{"formula": "am-In₂O₃", "case": "H atom (neighbours In at 1.90 Å (which has 5 O), In at 1.96 Å (4 O); nearest O at 2.46 and 2.52 Å) at interstitial H (charge -1; as H on metal; nearest metals In at 1.9 Å, In at 2.0 Å, In at 2.9 Å, In at 3.3 Å and In at 3.4 Å)", "xc": "r²SCAN", "remark": "such values missed their lab check, which had only other elements; a learned potential made the glass; the structure isn't a minimum in HSE06; usually not the lowest form at this charge", "²H quadrupole coupling constant C_Q [MHz]": 0.037, "EFG asymmetry parameter η": 0.60}
{"formula": "CHF₃ on the unhydroxylated, clean rutile SnO₂(110) slab", "case": "molecular adsorption, coverage 0.78 nm⁻²", "xc": "RPBE-D3//r²SCAN+rVV10", "remark": "not checked against measurements; depends on the slab's thickness", "adsorption energy, defined as E(adsorbate/surface) − E(surface) − E(free adsorbate) [eV]": -0.38}